First-principles data

We ran GGA-PBE on Zn2GaAl3O8 (Cm) (-1% uniaxial strain along [001]) and found that its conduction-band effective mass is 0.30 m_e.

When AlGa3O6 (Cm) is calculated with GGA-PBEsol, the conduction-band effective mass is 0.27 m_e.

We ran GGA-PBE on Hf2ZrSiS8 (Cm) and found that its conduction-band effective mass is 0.56 m_e.

We ran WC on TiHfSr3O7 (I4mm) and found that its conduction-band effective mass is 0.64 m_e.

We ran GGA-PBEsol on CuPb2TeO6 (I4/m) (-1% biaxial strain parallel to (001)) (remark: doubtful) and found that its conduction-band effective mass is 1.96 m_e.

When ordered In0.25Ga0.75P (R3m) is calculated with DFT-LDA, the conduction-band effective mass is 0.06 m_e.

We ran GGA-PBE on ordered Hf0.5Zr0.5O2 (Pc) (under 7.5 GPa) and found that its conduction-band effective mass is 1.49 m_e.

When InGa2AlO6 (R3) (-4.5% biaxial strain in the (0001) plane) is calculated with PBE+D3, the conduction-band effective mass is 0.28 m_e.